| Formula | Symmetry | Method | Remark | Result | lab value |
|---|---|---|---|---|---|
| cubic CdTe | - | PBE0 | - | highest zone-centre mode frequency (LO/TO splitting included) 164 cm⁻¹; long-wavelength LO phonon frequency ωLO 164 cm⁻¹ | zone-centre LO phonon = 167 cm⁻¹ (zincblende, 298 K) |
| Nb2CAs MAX phase | P63/mmc | optB86b-vdW | the same as without the splitting, since it is a metal in optB86b-vdW | highest zone-centre mode frequency (LO/TO splitting included) 615 cm⁻¹ | - |
| cubic SiP2O7 | Pa-3, cubic | revPBE | - | highest zone-centre mode frequency (LO/TO splitting included) 1291 cm⁻¹ | - |
| Ba3V2O8 | R-3m | r2SCAN, harmonic | - | highest zone-centre mode frequency (LO/TO splitting included) 935 cm⁻¹ | - |
| tetragonal BiOI | P4/nmm | PBE0 | - | highest zone-centre mode frequency (LO/TO splitting included) 511 cm⁻¹ | - |
| alpha-KLuW2O8 | - | RPBE | - | highest zone-centre mode frequency (LO/TO splitting included) 902 cm⁻¹ | - |
| Y3Al5O12 garnet | - | HSEsol | - | highest zone-centre mode frequency (LO/TO splitting included) 883 cm⁻¹ | - |
| layered LiCoO2 | R-3m | r2SCAN meta-GGA | - | highest zone-centre mode frequency (LO/TO splitting included) 686 cm⁻¹ | - |
| ZrSiS | P4/nmm | DFT-LDA | the same as without the splitting, since it is a metal in LDA | highest zone-centre mode frequency (LO/TO splitting included) 366 cm⁻¹ | - |
| ZnCr2O4 | Fd-3m | PBEsol, harmonic, on the crystal relaxed again in that | - | highest zone-centre mode frequency (LO/TO splitting included) 668 cm⁻¹ | - |
| portlandite Ca(OH)2 | - | B3LYP | - | highest zone-centre mode frequency (LO/TO splitting included) 3840 cm⁻¹ | - |
| sylvanite AgAuTe4 | - | r2SCAN+rVV10, harmonic | the same as without the splitting, since it is a metal in r²SCAN+rVV10 | highest zone-centre mode frequency (LO/TO splitting included) 172 cm⁻¹ | - |
| wolframite NiWO4 | - | r2SCAN+D3 | with HSE06's ε∞ | highest zone-centre mode frequency (LO/TO splitting included) 901 cm⁻¹ | - |
| KTaO3 | Pm-3m | r2SCAN+D4 | - | highest zone-centre mode frequency (LO/TO splitting included) 803 cm⁻¹ | - |
| diamond (C) | - | AM05 | the same as without the splitting, since it has no polar mode | highest zone-centre mode frequency (LO/TO splitting included) 1313 cm⁻¹ | zone-centre LO phonon = 1331 cm⁻¹ (diamond, degenerate LO-TO mode) |
| Sn4As3 | R-3m, rhombohedral | DFT-LDA | the same as without the splitting, since it is a metal in LDA | highest zone-centre mode frequency (LO/TO splitting included) 168 cm⁻¹ | - |
| ZrSnS3 | Pnma | r2SCAN meta-GGA | - | highest zone-centre mode frequency (LO/TO splitting included) 334 cm⁻¹ | - |
| B1 AgF | - | r2SCAN+D3 | the same as without the splitting, since it is a metal in r²SCAN+D3 | highest zone-centre mode frequency (LO/TO splitting included) 202 cm⁻¹ | zone-centre LO phonon = 9.6 THz (NaCl structure) |
| hcp Zn | - | PBEsol, harmonic, on the crystal relaxed again in that | the same as without the splitting, since it has no polar mode | highest zone-centre mode frequency (LO/TO splitting included) 158 cm⁻¹ | - |
| Ruddlesden-Popper Sr2TiO4 | I4/mmm, tetragonal | RPBE | - | highest zone-centre mode frequency (LO/TO splitting included) 657 cm⁻¹ | - |
| diamond cubic Si | - | r2SCAN+D4 | - | highest zone-centre mode frequency (LO/TO splitting included) 523 cm⁻¹ | zone-centre LO phonon = 520 cm⁻¹ (single crystal, wafer substrate, Raman) |
| NiO | Fm-3m, cubic | PBE+D3 | D3 may have made this false | highest zone-centre mode frequency (LO/TO splitting included) 434 cm⁻¹; long-wavelength LO phonon frequency ωLO 434 cm⁻¹ | zone-centre LO phonon = 573 cm⁻¹ |
| Ti2InC MAX phase | - | MS2 | the same as without the splitting, since it is a metal in MS2 | highest zone-centre mode frequency (LO/TO splitting included) 647 cm⁻¹ | - |
| SbSeI | Pnma | B3LYP | it relaxed far from the starting structure | highest zone-centre mode frequency (LO/TO splitting included) 228 cm⁻¹ | - |
| BN | F-43m | r2SCAN meta-GGA | - | highest zone-centre mode frequency (LO/TO splitting included) 1302 cm⁻¹; long-wavelength LO phonon frequency ωLO 1302 cm⁻¹ | zone-centre LO phonon = 161.7 meV (zincblende) |
| calcite-type FeBO3 | R-3c | r2SCAN+rVV10 | with HSE06's ε∞ | highest zone-centre mode frequency (LO/TO splitting included) 1392 cm⁻¹ | - |
| KF | Fm-3m, cubic | revPBE+D3 | - | highest zone-centre mode frequency (LO/TO splitting included) 308 cm⁻¹; long-wavelength LO phonon frequency ωLO 308 cm⁻¹ | zone-centre LO phonon = 326 cm⁻¹ (cubic) |
| CdSiP2 | I-42d, tetragonal | r2SCAN meta-GGA | - | highest zone-centre mode frequency (LO/TO splitting included) 502 cm⁻¹ | - |
| zinc-blende GaN | F-43m | BLYP | - | highest zone-centre mode frequency (LO/TO splitting included) 672 cm⁻¹; long-wavelength LO phonon frequency ωLO 672 cm⁻¹ | zone-centre LO phonon = 92.1 meV (zinc blende, single crystal, 300 K) |
| Li2GeO3 | Cmc2_1, orthorhombic | BLYP | - | highest zone-centre mode frequency (LO/TO splitting included) 835 cm⁻¹ | - |
| B1 RbBr | - | revPBE | - | highest zone-centre mode frequency (LO/TO splitting included) 108 cm⁻¹; long-wavelength LO phonon frequency ωLO 108 cm⁻¹ | zone-centre LO phonon = 127 cm⁻¹ (infrared reflectivity oscillator fit) |
| 3C-SiC | F-43m, cubic | r2SCAN+D3 | - | highest zone-centre mode frequency (LO/TO splitting included) 990 cm⁻¹; long-wavelength LO phonon frequency ωLO 990 cm⁻¹ | zone-centre LO phonon = 972.7 cm⁻¹ (3C, Raman scattering) |